{"formula": "initially bare Si0.5Ge0.5(100)-p(2×2) with buckled dimers after adsorption of 4.9 H per nm²", "case": "surface unit cell of 1.23 nm²", "xc": "r2SCAN+rVV10", "remark": "from a provisional projection; one random arrangement of the alloy", "mean H-Si ICOHP (added H bonded to 1 Si) [eV]": -6.10, "mean H-Si bond order ICOBI (added H bonded to 1 Si)": 0.94}